First-principles data

| Crystal | System | Functional | Remark | Infrared intensity per cell for polarization perpendicular to the surface [km/mol] |
|---|---|---|---|---|
| hydroxylated α-Al2O3(1-102) with terminal and bridging OH densities of 4.1 and 4.1 nm⁻² | band of the bend of OH bonded to Al (one mode per cell) at the reacting site before the step O-H* + SiMe3(NMe2) → O-SiMe3* + HNMe2, in-plane cell area of 1.2 nm² | rev-vdW-DF2 | not checked against measurements | 14 |
| β-Si3N4(0001) with 6.0 F and 6.0 NH per nm² | band of the antisymmetric Si-N stretch of NH bonded to two Si (mixed with the bend of NH bonded to two Si; Si-F stretch of F bonded to Si; 9 modes per cell), in-plane cell area of 1.5 nm² | r2SCAN+rVV10 | not checked against measurements | 25 |
| OH-terminated α-cristobalite SiO2(101) with 4.9 single Si-OH groups per nm² | band of the O-H stretch of OH bonded to Hf and Si (one mode per cell) at the reacting site before the step O-HfCl(OH)2* + H2O → O-Hf(OH)3* + HCl (earlier: HfCl4 binds at O-H and loses Cl as HCl, then H2O replaces the grafted group's Cl with OH, releasing HCl (twice)), in-plane cell area of 1.6 nm² | rev-vdW-DF2 | not checked against measurements | 11 |
| Si(100)-(2×1)-H phase with all dimers doubly occupied as H–Si–Si–H | band of the bend of CH bonded to two C and Si (mixed with the C-C stretch of CH bonded to two C; the 2nd highest in wavenumber of 3 such; one mode per cell) at the reacting site after the step Si-H* + CoCp2 → Si-C5H5* + CoH(C5H5), in-plane cell area of 1.2 nm² | r2SCAN+rVV10 | not checked against measurements; the product may have lower forms | 0.8 |
| amorphous InGaZnO4 surface with 6.9 OH groups per nm² | band of the Mo-O stretch of O bonded to Mo (the lower in wavenumber of 2 such; one mode per cell) at the reacting site after the step O-H* + O-MoO2Cl* → (O)2MoO2* + HCl (earlier: MoO2Cl2 binds at O-H and loses Cl as HCl), in-plane cell area of 1.2 nm² | rev-vdW-DF2 | not checked against measurements; one small patch, and a learned potential made the glass; the product may have lower forms | 69 |
| Mo(110) with no preadsorbed species | band of the antisymmetric deformation of CH3 bonded to Mo and Si (the higher in wavenumber of 2 such; 2 modes per cell) at the reacting site after the step SiHMe3 → SiMe3* + H*, in-plane cell area of 1.1 nm² | r2SCAN+rVV10 | not checked against measurements; the product may have lower forms | 0.3 |
| ruthenium(0001) carrying a quarter monolayer of oxygen in hcp hollows, (2×2) | band of the antisymmetric deformation of CH3 bonded to O (2 modes per cell) at the reacting site after the step MeOH → OMe* + H* (MeOH dissociates at a bond to H), in-plane cell area of 1.0 nm² | PBEsol | not checked against measurements; the product may have lower forms | 0.0 |
| OH-covered monoclinic HfO2(-111) (2.3 terminal OH nm⁻², 2.3 bridging OH nm⁻²) | band of the symmetric In-C stretch of CH3 bonded to In (one mode per cell) at the reacting site after the step O-H* + InMe3 → O-InMe2* + CH4, in-plane cell area of 1.3 nm² | r2SCAN+rVV10 | not checked against measurements; noisy force constants; the product may have lower forms | 18 |
| Ir(111) with no preadsorbed species | band of the wag of CH2 bonded to C and Ir (mixed with the rock of CH3 bonded to C; one mode per cell) at the reacting site before the step Et* + H* → C2H6 (earlier: C2H6 dissociates at a bond to H), in-plane cell area of 1.0 nm² | PBEsol | not checked against measurements | 3.1 |